compound & space group & system & experimental value & method & calculated E_gap [eV] \\
\hline
Sr2Ta2O7 & Cmcm & at 20 GPa & Sr2Ta2O7 (Cmcm) at ambient pressure: band gap 4.5 eV & HISS+SOC & 4.6 \\